Compound	Space group	System	Functional	Remark	e²qQ/h of ²⁷Al [MHz]	Atomic spin population (Voronoi partitioning) [electrons]
θ-Al$_2$O$_3$	C2/m	(V$_{\mathrm{Al}}$–H$_{\mathrm{i}}$) defect complex, charge -1, spin 1/2, on the Al site with 4 O at a mean 1.77 Å, about Cs symmetry, nucleus: Al with 6 O at 1.85 to 2.04 Å, 1.89 Å from the atom with the most spin, mean of 2 alike	r2SCAN on HSE06 geometries	-	3.22	-0.006
wurtzite AlN	-	(S$_{\mathrm{N}}$–Zr$_{\mathrm{Al}}$) defect complex, charge -1, spin 1/2, about C1 symmetry, nucleus: Al with 4 N at 1.83 to 1.91 Å, 3.12 Å from the atom with the most spin	PBEsol on HSE06 geometries	the ground state is unsure	-4.94	0.004